DFT results

formula & symmetry & case & method & remark & defect formation energy [eV] \\
\hline
TiNb$_{2}$Cu & P4mm, No. 99 & neutral H interstitial defect, 32-atom cell, from the pure elements & LDA & doubtful: it includes the strain energy of another functional's geometry & -0.7 \\
Ti$_{2}$Mo$_{6}$CN$_{3}$ & C2, No. 5 & neutral N vacancy (next to 6 Mo), 36-atom cell, from the pure elements & HSE & doubtful: it includes the strain energy of another functional's geometry & 1.7 \\
Zr2BiO2 & I4/mmm & neutral Zr-on-Bi antisite, 25-atom cell, from the pure elements & TM & doubtful: it includes the strain energy of another functional's geometry & 3.2 \\
tetragonal Ir6CrTi & P4/mmm & neutral vacant Cr site, 32-atom cell, from the pure elements & TM & doubtful: it includes the strain energy of another functional's geometry & 3.4 \\
ZnTa$_{2}$N$_{4}$ & Fd$\bar{3}$m, No. 227 & neutral Zn vacancy, 28-atom cell, from the pure elements & MACE-MPA-0 (machine-learned potential) & - & 3.2 \\
Cs$_{2}$InCl$_{5}$ & I4mm, No. 107 & neutral Cs vacancy, 32-atom cell, from the pure elements & PET-OMat-S (machine-learned potential) & - & 4.9 \\
NiCu$_{3}$Al$_{6}$ & P3m1, No. 156 & neutral Cu vacancy (site 3 of 3), 30-atom cell, from the pure elements & MS2 & doubtful: it includes the strain energy of another functional's geometry & 0.8 \\
KTlTeSe$_{4}$ & Cm, No. 8 & neutral Te vacancy, 28-atom cell, from the pure elements & optB88-vdW & doubtful: it includes the strain energy of another functional's geometry & 1.4 \\
BaZnIn & C2/m, No. 12 & neutral interstitial Zn, 24-atom cell, from the pure elements & HSE & doubtful: it includes the strain energy of another functional's geometry & 0.8 \\
RuNiAl$_{12}$ & Amm2, No. 38 & neutral Ru on the Al site (next to 10 Al and 1 Ru), 42-atom cell, from the pure elements & GGA-PBEsol & - & -1.7 \\
V2O5 & Cc & neutral H interstitial, 28-atom cell, V-rich & r²SCAN & - & -0.7 \\
Co2PtNi2Al5 & P4mm & neutral Pt-on-Al antisite (next to 5 Al, 4 Ni and 4 Pt), 40-atom cell, from the pure elements & rev-vdW-DF2 & doubtful: it includes the strain energy of another functional's geometry & 0.8 \\
NbSeO5 & P1 & neutral Ar interstitial, 28-atom cell, from the pure elements & r²SCAN & doubtful: it includes the strain energy of another functional's geometry & 1.8 \\
ZrNbCGe & P-3m1 & neutral Nb-on-Ge antisite, 32-atom cell, from the pure elements & GGA-PBEsol & - & 2.8 \\
Ru$_{6}$IrAg & P4/mmm, No. 123 & neutral Ir vacancy, 32-atom cell, from the pure elements & GGA-PBEsol & - & 3.9 \\
Cu$_{7}$GaAl$_{4}$ & P$\bar{1}$, No. 2 & neutral Cu vacancy (next to 5 Al, 6 Cu and 1 Ga), 24-atom cell, from the pure elements & MACE-MPA-0 (machine-learned potential) & - & 0.8 \\
Y$_{5}$Zn$_{2}$Bi & I4/mcm, No. 140 & neutral Y vacancy (12-fold site), 32-atom cell, from the pure elements & PET-OMat-S (machine-learned potential) & - & 1.9 \\
LiRuF$_{6}$ & P312, No. 149 & neutral H interstitial defect, 24-atom cell, from the pure elements & GGA-PBEsol & - & -0.8 \\
ScBi$_{2}$S$_{4}$Br & C2/m, No. 12 & neutral S on the Br site, 48-atom cell, from the pure elements & r²SCAN & - & 2.4 \\
silicon pyrophosphate & P2$_{1}$/c, No. 14 & neutral O vacancy (site 3 of 4), 40-atom cell, from the pure elements & r²SCAN+D3(BJ)-ATM & - & 4.8 \\
ordered Hf$_{0.5}$Zr$_{0.5}$SSe & P2/m, No. 10 & neutral interstitial Hf, 24-atom cell, from the pure elements & r²SCAN+rVV10 & doubtful: it includes the strain energy of another functional's geometry & -1.5 \\
RuPtNi$_{2}$Al$_{4}$ & P4mm, No. 99 & neutral Ru vacancy, 32-atom cell, from the pure elements & PET-OMat-S (machine-learned potential) & - & 1.8 \\
Mg$_{2}$TiSn & P4/mmm, No. 123 & neutral Ti on the Mg site, 32-atom cell, from the pure elements & OFR2 & doubtful: it includes the strain energy of another functional's geometry & 0.0 \\
VAu$_{6}$Ag & P4/mmm, No. 123 & neutral Au on the vanadium site, 32-atom cell, from the pure elements & r²SCAN+rVV10 & doubtful: it includes the strain energy of another functional's geometry & 0.0 \\
Y$_{7}$Pt$_{2}$Se$_{2}$ & Imm2, No. 44 & neutral Pt vacancy, 33-atom cell, from the pure elements & r²SCAN+SOC & doubtful: it includes the strain energy of another functional's geometry & 3.8 \\
calcium hexafluorozirconate & Cmme, No. 67 & neutral Ca vacancy, 32-atom cell, from the pure elements & r²SCAN+D3(BJ) & - & 15.1 \\
ordered GaTe$_{0.375}$Se$_{0.375}$S$_{0.25}$ & Cm, No. 8 & neutral S vacancy (site 1 of 2), 32-atom cell, from the pure elements & r²SCAN+D3(BJ) & doubtful: it includes the strain energy of another functional's geometry & 3.5 \\
Sr$_{2}$Mg$_{5}$In$_{3}$ & P$\bar{4}$m2, No. 115 & neutral Mg vacancy (site 4 of 4), 30-atom cell, from the pure elements & r²SCAN & - & 0.6 \\
Ta$_{5}$MoN$_{6}$ & P31m, No. 157 & neutral H interstitial defect, 36-atom cell, from the pure elements & BEEF-vdW & doubtful: it includes the strain energy of another functional's geometry & 1.3 \\
La$_{2}$PdNi$_{3}$As$_{4}$ & P$\bar{4}$m2, No. 115 & neutral Pd on the Ni site (4-fold site), 30-atom cell, from the pure elements & SevenNet-l3i5 (machine-learned potential) & - & -0.5 \\
ordered GaP$_{0.125}$As$_{0.5}$Sb$_{0.375}$ & R3m, No. 160 & neutral P on the Sb site (site 1 of 3), 48-atom cell, from the pure elements & PET-OMat-S+D3(BJ) (machine-learned potential) & - & -0.7 \\
EuMg$_{2}$Sb$_{2}$ & P$\bar{3}$m1, No. 164 & neutral Kr interstitial defect, 30-atom cell, from the pure elements & r²SCAN & - & 3.3 \\